{"formula": "AuCoAs2 (11-20) surface", "sg": "P-3m1", "case": "t_film = 7.7 Å", "xc": "GGA-PBE", "mean distance to the nearest neighbour [Å]": 2.402, "distance between the film's outermost nuclei [Å]": 5.902, "shortest distance between two atoms [Å]": 2.293}
{"formula": "HfSnS4", "sg": "P21", "case": "(100) surface, 6.2 Å film", "xc": "GGA-PBEsol", "surface energy [J/m2]": 0.26}
{"formula": "kalsilite (KAlSiO4)", "sg": "P63", "case": "Fe substituting for Si, 1 in 6", "xc": "GGA-PBEsol", "remark": "doubtful", "theoretical widest gap near the Fermi level [eV]": 1.181}
{"formula": "ordered In0.4Ga0.6Sb", "sg": "Imm2", "xc": "MACE-MPA-0 (machine-learned potential)", "volume [Å³/atom]": 32.2}
{"formula": "HfSn", "case": "(11-20)-cut slab, thickness of about 8 Å, with substitution of the outermost Hf by Li", "xc": "GGA-PBE", "theoretical band gap [eV]": 0.00}
{"formula": "TaP", "sg": "P-6m2", "case": "(11-20) surface, 10.0 Å film", "xc": "LDA", "remark": "doubtful: it includes the strain energy of another functional's geometry", "surface energy [J/m2]": 2.89}
{"formula": "Al4Sb3Bi", "sg": "Pmm2", "xc": "PET-MAD-S 1.6 (machine-learned potential)", "energy of formation [eV/atom]": -0.20}
{"formula": "CdI2-type MgCl2", "measured": "MgCl2 (R-3m): band gap 9.2 eV", "xc": "HSE06@PBE", "theoretical band gap [eV]": 6.85}
{"formula": "Ni12Ge2AlSi", "sg": "I4/mmm", "xc": "LDA", "remark": "doubtful: it includes the strain energy of another functional's geometry", "energy of formation [eV/atom]": -0.36}
{"formula": "CdSnMoO6", "sg": "P312", "case": "(11-20) surface, 8.0 Å film", "xc": "HSE06@PBE", "ionization energy [eV]": 8.58}
{"formula": "W6Mo (110) surface", "sg": "C2/m", "case": "t_film = 13.0 Å", "xc": "GGA-PBE", "work function [eV]": 4.59}
{"formula": "CuAlCr4S8", "sg": "I-4m2", "case": "Co substituting for Cr, 1 in 8", "xc": "PET-OMat-S (machine-learned potential)", "substitution energy [eV]": 1.06}
{"formula": "ordered Ge0.375Si0.625", "sg": "Cm", "case": "neutral silicon vacancy (VSi) (site 2 of 5), 32-atom supercell", "xc": "GGA-PBEsol", "mean outward shift of the defect site's first shell of neighbours [Å]": -0.361, "largest shift of a host atom [Å]": 0.509}
{"formula": "WMoTe4", "case": "sheet", "xc": "r²SCAN", "electron affinity [eV]": 3.84}
{"formula": "HfGeSi4N8", "sg": "Pm", "xc": "HSE06@PBE", "theoretical band gap [eV]": 4.22}
{"formula": "TiO2 (10-11) surface", "sg": "P3_221", "case": "t_film = 3.9 Å", "measured": "TiO2 (anatase, I41/amd): ionisation energy 7.3 eV (valence band maximum relative to vacuum)", "xc": "r2SCAN+rVV10", "ionization energy [eV]": 7.78}